DFT results

- CoPtCu₁₂ (R-3): DFT-PBEsol (remark: not the ground state) density of states within about 0.4 eV of the Fermi level 0.511 states/eV per atom, spin polarisation near the Fermi level -33.22 %, largest spin moment on one atom 1.220 μB, energy of mixing from PtCu6 and CoCu6 in the R-3 structure 2.958 meV/atom
- Y₅AgSeS₃ (Cm): DFT-PBEsol formation energy -1.71 eV per atom
- ordered Ga₀.₂₅Al₀.₇₅P₀.₂₅Sb₀.₇₅ (R3m): r2SCAN+SOC density of states within about 0.4 eV of the Fermi level 0.035 states/eV per atom
- Mn₄ZnGaC₂ (P-6m2), neutral manganese on the gallium site (Mn_Ga), 32-atom host supercell: DFT-PBEsol density of states within about 0.4 eV of the Fermi level 0.769 states/eV per atom, spin polarisation near the Fermi level 8.03 %, net spin moment of the cell 31.15 μB, largest spin moment on one atom 3.005 μB
- TbTi2Ga4 (I4/mmm), Nb substituting for Ti, 1 in 8: v2-sregTM density of states within about 0.4 eV of the Fermi level 1.020 states/eV per atom, spin polarisation near the Fermi level -28.25 %, net spin moment of the cell 24.26 μB, largest spin moment on one atom 5.872 μB
- ScZrPd₆ (P4/mmm), titanium atom occupying a zirconium lattice site (Ti_Zr), on 1 of 4 sublattice sites: DFT (LDA) (remark: doubtful: it includes the strain energy of another functional's geometry) substitution energy 0.87 eV
- Sc₇CoBr₁₂ (R-3), hafnium atom occupying a scandium lattice site (Hf_Sc) (next to 5 Br and 1 Co), Hf doping level: 7.14%: DFT-PBEsol calculated gap between filled and empty levels 0.000 eV
- Y₆N₅F (C2/m): DFT (r2SCAN) shortest distance between two atoms 2.319 Å
- Ba₄SO₃ (P-43m): AM05 (remark: doubtful) hole mass (harmonic mean over directions) 2.686 m_e
- 1T-hafnium(IV) telluride (P-3m1), silver atom occupying a hafnium lattice site (Ag_Hf), on 1 of 9 sublattice sites: rVV10 density of states within about 0.4 eV of the Fermi level 0.345 states/eV per atom
- PtNi₄(110) (I4/m), 4.0 Å thin film: DFT-PBEsol surface energy 2.70 J/m²
- Mg₂ZnNiO₄ (Cmmm): RPA@r2SCAN (remark: not the ground state) energy of mixing from Mg3NiO4 and Zn3NiO4 in the Cmmm structure 2.487 meV/atom